First-principles data

Compound  System  Theory  Mean Al–OH bond distance [Å]  Al–water bond distance (avg.) [Å]  Average number of H-bonds donated to outer-shell waters  Average number of H-bonds accepted from outer-shell waters
[Al(OH)3(H2O)2]⁰(aq)  TBP geometry, singlet  B3LYP-D4/C-PCM with 12 explicit outer waters  1.790  1.985  6  5.5